Computed values

[r2SCAN+rVV10] bare β-Si3N4(0001), Si atom (bonded to 3 H and N; one of 3 alike) of intact adsorbed trisilylamine, coverage 0.67 per nm² (remark: the surface is metastable, as it has a lower form; at best metastable, as a reacted form is lower): smallest bonded Si–H distance = 1.47 angstrom, maximum Si–H bond length = 1.54 angstrom, bonded Si–N distance = 1.73 angstrom, Δz above the uppermost heavy atom of the adsorbate-free surface = 1.9 angstrom